Within r2SCAN, cubic Al3Co3Si4 (#229) (remark: without LO-TO splitting) is found to have a highest optical phonon frequency at Γ of 417 cm^-1.
monoclinic NbCuO3 (#14) was studied in HSE06 + SOC, where its Seebeck coefficient α (undoped, direction of maximum σ, T = 900 K) equals -521 uV/K, its intrinsic Seebeck coefficient along the second most conductive axis at 900 K equals -908 uV/K and its thermopower S at 900 K (undoped, direction of third-highest electrical conductivity) equals -869 uV/K.
Hole transport in monoclinic ordered Sr0.25Ca0.75SnO3 (#6) was studied in r²SCAN + SOC, where its thermopower at 900 K for a doping level of 1e+18 cm⁻³ equals 836 uV/K, its thermopower at 900 K for a doping level of 1e+19 cm⁻³ equals 638 uV/K, its thermopower at 900 K for a doping level of 1e+20 cm⁻³ equals 440 uV/K and its thermopower at 900 K for a doping level of 1e+21 cm⁻³ equals 246 uV/K.
monoclinic LiLaC2N4 (#11) was studied in r2SCAN, where its average Li vibrational frequency ω_av equals 378 cm^-1, its average La vibrational frequency ω_av equals 127 cm^-1, its average C vibrational frequency ω_av equals 857 cm^-1 and its average N vibrational frequency ω_av equals 560 cm^-1.